Simulation summary

When a B_{O} center in ZrSiO₄ (I4₁/amd, tetragonal) is calculated with DD-RSH-CAM (remark: an unsure finite-size correction), the (3+/5+) CTL above the VBM is 4.00 eV and the (3+/5+) CTL below the CBM is 4.00 eV.
We ran r²SCAN+rVV10 on initially bare Al(100), after adsorbing 12.6 N per nm² (1.27 nm² cell) (remark: a rebuilt layer, which a real surface needn't reach; from a provisional projection) and found that its mean ICOHP per N–Al bond, added N with 3 Al neighbours is -6.69 eV and its mean ICOBI per N–Al bond, added N with 3 Al neighbors is 0.81.
We ran r²SCAN+rVV10 on the band of the twist of CH2 bonded to C and Ga (mixed with the rock of CH3 bonded to C; the higher in wavenumber of 2 such; one mode per cell) at the reacting site after the step O-H* + GaEt3 → O-GaEt2* + C2H6 on (-111) facet of monoclinic HfO₂ hydroxylated to 2.3 terminal and 2.3 bridging OH sites per nm² (1.3 nm² per periodic cell) (remark: not checked against measurements; the product may have lower forms) and found that its IIR per cell (E ⊥ surface) is 0.4 km/mol.
When P substituting for Si at the coincidence interface of tetragonal MoSi2(110) with β-Si3N4(0001) (substituting on the most compressed Si site, one solute atom per 0.53 nm², matched at 3:1 surface cells, rotated by 29.9°, Si3N4 strained by 3.1% and 2.8%) is calculated with DFT (r2SCAN) (remark: not checked against measurements; an idealized interface, with no sites tried inside the Si3N4), the energy change on moving the solute from a substitutional site in bulk MoSi₂ to the segregation site is 0.10 eV.
When the hydrolytic cleavage of the Si–O bond in aqueous Si(OH)F₂-OH (associative pathway in pure water, 3 extra explicit H2O) is calculated with ωB97M-V/C-PCM//B3LYP-D4 (remark: this method missed its lab check; the vibrations don't confirm a saddle), the Gibbs free energy of the first transition state (Si-O bond formation) relative to the separated reactants at 25 °C is 28.5 kJ mol⁻¹ and the Gibbs free energy of the fourth transition state (Si-O bond cleavage) relative to the separated reactants at 25 °C is 27.9 kJ mol⁻¹.
We ran r²SCAN+rVV10 on the etch step (*N)2(*NH)Si(NH2) + HF(g) + H2O(g) → (*N)2(*NH)SiF + H2O(g) + NH3(g) (HF replacing NH2, with H2O as the proton's relay) on beta-Si₃N₄ (0001) surface bearing 6.0 NH₂ and 6.0 NH per nm² (1.50 nm² slab cell) (remark: this method missed its lab check on barriers; a lower path may exist) and found that its activation energy from the adsorbed state is 1.19 eV, its energy of the transition state relative to the isolated reactants is -0.32 eV and its barrier for the reverse step, starting from the adsorbed products is 1.63 eV.
We ran PBEsol + Landauer transport on the Ru-decorated Σ13 [001](510) symmetrical tilt boundary in fcc copper (on Cu sites, solute coverage 3.07 atoms/nm²) (remark: the same calculation in r2SCAN missed its lab check on pure metals' clean boundaries; what a magnetic solute adds depends strongly on the functional; the functionals differ on the solute's moment; may not be converged; its magnetic state is unsure) and found that its spin-resolved specific resistance (spin up) is 0.874 fΩ m² and its specific resistance of the spin-down channel is 0.873 fΩ m².
When a (10-11)-oriented surface of Bi (R-3m, rhombohedral) (A7 structure, 18.7 Å slab, with a stepped cut in a cell of 9.06 × 9.80 Å at 62°, on one of the slab's two faces, for the outermost Bi atom) is calculated with DFT (r2SCAN) (remark: may depend on the slab's thickness), the Bader charge is -0.02 e, the shortest bismuth–bismuth separation, lesser of 2 distinct values is 3.019 Å and the nearest-neighbour Bi-Bi distance, larger of 2 distinct values is 3.051 Å.
We ran r²SCAN ΔSCF on HSE06 geometries on an O atom (bonded to 3 Hf at 2.04 to 2.11 Å; 2.5 Å from the defect's centre; 3.8 Å into the amorphous HfO2 from the interface) at an O vacancy (charge +1; spin moment 1 μB; 3.2 Å into the amorphous HfO2 from the interface) in a stack of HfO2 on Si(001) (remark: atoms' shifts narrowly missed their lab check; one small model of the interface; the mean of any spin-split line) and found that its defect-induced shift in the O 1s binding energy of the same atom is 0.37 eV.
When a Zn atom (bonded to 4 O; 3.59 Å from the defect) at an O vacancy with one H 3.0 Å away (charge -1; as H on metal; the missing O was bonded to 1 Ga and 2 Zn; the metals nearest to the vacant site are Ga at 1.6 Å, Zn at 1.7 Å, Zn at 2.0 Å, Zn at 3.0 Å and Zn at 3.2 Å) in amorphous In-Ga-Zn oxide (In:Ga:Zn = 5:1:3) is calculated with DFT (r2SCAN) (remark: not checked against measurements; a learned potential made the glass; it may ionize in a larger cell; metals trap two of the electrons, and in HSE06 such forms are almost never as stable as charge +1; without the cell's charged background, about 0.2 eV higher per unit of positive charge; with the core hole its sign may differ), the Zn 1s XPS binding energy shift (initial-state approximation) referenced to the mean of all Zn sites in the defect-free film is -0.29 eV and the change in the atom's initial-state Zn 1s binding energy on introducing the defect is -0.14 eV.
We ran PBEsol on r²SCAN geometries on Se_Ta at the (112) CTB in Ta (Im-3m, cubic) (translated along the interface relative to the ideal geometry) (remark: not checked against measurements; the reference site may not be converged) and found that its segregation energy at the site closest to the fault plane (negative = bound) is -0.231 eV and its ΔE_seg (most favorable site near the fault, negative = segregation favored) is -0.338 eV.
We ran harmonic transition-state theory on RPBE//rev-vdW-DF2 on the reaction HF* → F* + H* on Al-terminated Al3Ti(110) precovered with 15.0 F per nm² (1.4 nm² cell) (remark: the layer has a lower arrangement that the search missed; the barrier may be too high, as the path starts above the reactants' lowest state; the surface itself rearranges; counts from the reactant's rearranged layer; the top may be too high, as its layer is in a higher form than the reactant's; may include a further rebuilding of the surface; a lower path, on which other bonds change too, may exist; the saddle is mainly another motion than the bond's breaking) and found that its log10 of the unblocked reaction probability per gas-surface encounter at 300 °C (no blocking by the layer) is -20.4.
We ran PBEsol at r²SCAN's lattice on N on O's site next to a vacancy of O in alpha-SnO (P4/nmm) (charge +1, C1 symmetry) and found that its average distance between the defect N atom and 2 neighboring Sn atoms is 2.151 Å.
We ran BEEF-vdW on rev-vdW-DF2 geometries on an ordered monolayer of the phosphonic acid C6H2F5O3P (R-PO(OH)2 → RPO3H* + ½ H2, R = pentafluorophenyl) on bare Mo(110) (remark: not checked against measurements; a small difference, which magnifies errors) and found that its incremental reaction energy per added molecule (2.86 → 3.58 nm⁻², negative if exothermic) is -3.2 eV and its incremental reaction energy per added molecule (3.58 → 4.09 nm⁻², negative if exothermic) is -3.3 eV.
We ran PBEsol on HSE06 geometries on the (Si_{Hf} + Sc_{Hf}) complex in ordered Hf₀.₅Zr₀.₅O₂ (Pc, monoclinic) (polar orthorhombic phase, Hf and Zr in alternate (001) planes, charge 0, spin 1/2, about C1 symmetry, nucleus: O with 1 Sc at 2.04 Å, 1 Zr at 2.10 Å and 1 Hf at 2.17 Å, 2.93 Å from the atom with the most spin) (remark: a lower, rearranged state exists) and found that its Fermi contact hyperfine coupling a_iso of ¹⁷O is -3.70 MHz, its anisotropic ¹⁷O hyperfine coupling constant b (A∥ = a + 2b) is -5.48 MHz, its oxygen-17 quadrupole coupling constant (QCC) is 1.16 MHz and its local spin population from Voronoi analysis is 0.034 electrons.
We ran LC-ωPBE-D3(BJ)/SMD//B3LYP-D4 on the Si(CH₃)₂-O Si-O bond of the ring Si(CH₃)₂O(SiH₂O) (a low-k organosilicate cluster model) cleaved by HF₂⁻ in water (explicit solvation by 3 further H2O, 1 mol dm⁻³ etchant, by an associative mechanism) (remark: this method missed its lab check) and found that its effective activation Gibbs energy at 25 °C (maximum rise above the lowest preceding minimum, reactants included) is 40.1 kJ mol⁻¹ and its log10 k (Eyring, per bond, k in s⁻¹, 25 °C, 1 M etchant) is 5.8.
When an Ag_{Si} center in zinc-blende Si₀.₅Ge₀.₅ (an ordered alloy, charge +1, spin 1, about Cs symmetry, nucleus: Ge with 4 Si at 2.40 Å, 3.84 Å from the atom with the most spin, mean of 2 alike) is calculated with DD-PBE0 on HSE06 geometries (remark: the isotropic part lacks core polarization), the isotropic hyperfine coupling A_iso of the ⁷³Ge nucleus is -3.39 MHz and the uniaxial part (A∥ − A_iso)/2 of the Ge-73 hyperfine tensor is -1.05 MHz.
We ran r²SCAN+rVV10 on P21/c Hf₀.₅Zr₀.₅O₂ co-doped with 6.25% Gd and 3.12% Si on the cation sublattice, charge-compensated by vacancies on 1.56% of O sites (unstressed, disorder represented by a single Zr₁₅Hf₁₄Gd₂SiO₆₃ quasirandom cell) (remark: not checked against measurements) and found that its orientationally averaged ε∞ is 4.60.
When an O atom (bonded to 1 Al at 1.72 Å and 2 Zn at 1.89 to 1.90 Å; bonded to the added Zn; 0.3 Å into the amorphous InGaZn4O7 from the interface) at Zn on Al's site (charge -1; 0.2 Å into the amorphous InGaZn4O7 from the interface) in a stack of a-Al₂O₃/a-InGaZn₄O₇ stack is calculated with HSE06 ΔSCF (remark: atoms' shifts narrowly missed their lab check; one small model of the interface), the defect-induced shift in the O 1s binding energy of the same atom is -0.99 eV.
We ran rev-vdW-DF2 on isomerization of the cyclic adsorbate cyclo[C(CH₃)(O)CHCHCHCH]* to ring-opened CH₃C(O)CHCHCHCH* on Pt(111) (remark: this method missed its lab check) and found that its ETS − EIS, with the adsorbed reactant as initial state is 0.84 eV.
We ran HSE06 on r²SCAN geometries on a Ga atom (bonded to 5 O at 1.84 to 2.11 Å) in a-InGaZnO (In:Ga:Zn = 1:4:1) (quenched sample no. 6, free of defects) (remark: such values missed their lab check; a learned potential made the glass) and found that its C_Q(⁷¹Ga) is 20.5 MHz.
We ran DFT (r2SCAN) on an isolated 2.93 nm thick (001) slab of TaAs (I4₁md, tetragonal) (20 atomic planes, different top and bottom terminations (top: Ta), 300 K, current flow in the better-conducting in-plane ⟨100⟩ direction) (remark: not checked against measurements; magnetic here, unlike the bulk, perhaps spuriously) and found that its ballistic conductance per unit width is 6.80 G₀/nm, its ballistic Landauer conductance per cross-sectional area G/A is 0.180 ×10¹⁵ S/m², its area-normalized ballistic conductance relative to bulk is 4.41, its σ/σ_bulk (same constant τ) is 3.35 and its ratio of majority-spin to total ballistic conductance is 46 %.
When the gas-phase protolysis Cu(iPr-amd) + CH3CH(CH3)OH → Cu(CH3CH(CH3)O) + HiPr-amd (HiPr-amd: N,N'-diisopropylacetamidine, iPr-amd: N,N'-diisopropylacetamidinate) is calculated with collision-limit rate theory on PBE0-D3(BJ)//ωB97X-D3(BJ) (remark: the same calculation in ωB97M-V missed its lab check on rates; no saddle was found, and the real rate may be far lower; the pair may be trapped as a complex), the log10 of the upper-bound bimolecular rate constant in cm³/(molecule·s) at 100 °C (high-pressure limit) is -16.2, the log10 of the upper-bound bimolecular rate constant in cm³/(molecule·s) at 200 °C (high-pressure limit) is -14.7, the log10 of the upper-bound bimolecular rate constant in cm³/(molecule·s) at 300 °C (high-pressure limit) is -13.7 and the log10 of the upper-bound bimolecular rate constant in cm³/(molecule·s) at 400 °C (high-pressure limit) is -13.0.
We ran hybrid DFT (HSE06) on a Siᵢ center in Bi₃SbTe₆ (R-3m, rhombohedral) (chemically ordered alloy) (remark: a lower state may be missing; spin-orbit coupling matters here, and is left out; this method missed its lab check) and found that its (2+/4+) CTL above the VBM is 0.40 eV and its (2+/4+) CTL below the CBM is 0.32 eV.